First-principles data

orthorhombic OsB₂; PBE+D3; formation energy: -0.23 eV/atom
GaBr₃ (P2₁/c, no. 14); r2SCAN0; formation energy: -1.02 eV/atom [experimental value: GaBr3 (phase not stated): formation enthalpy = -92.4 kcal/mol (298 K)]